HSE06's gap, shifted by Allen-Heine-Cardona theory (r²SCAN) and a learned potential's expansion (of a structure that only it relaxed) run on HgBeTe₂ (#122) finished: 300 K electronic band gap with lattice vibrations treated in r²SCAN = 1.69 eV